DFT-r2SCAN gives ScNi4Si in Cmmm, no. 65 (anion: Si) an energy of hydrolysis to SiH4 of -1.65 eV per H₂O.